{"compound": "a-InGaZnO4 (low density, 5.53 g/cc)", "system": "O atom (neighbours Ga at 1.87 Å (which has 4 O), Ga at 1.91 Å (3 O), In at 2.12 Å (5 O); 3.0 Å from the defect) at an O vacancy (charge 0; the missing O was bonded to 1 In, 1 Ga and 1 Zn; nearest metals Ga at 1.5 Å, Zn at 1.7 Å, In at 2.1 Å, Ga at 2.8 Å and Ga at 3.3 Å), 1 eV line broadening, absolute energy scale set by the measured peak of ZnO", "method": "LAK with a full core hole on r2SCAN geometries", "remark": "not checked against measurements; a learned potential made the glass", "peak cross-section of the O K-edge absorption (1st of 3 peaks) [Mb]": 1.22, "peak cross-section of the O K-edge absorption (2nd of 3 peaks) [Mb]": 0.35, "peak cross-section of the O K-edge absorption (3rd of 3 peaks) [Mb]": 0.40}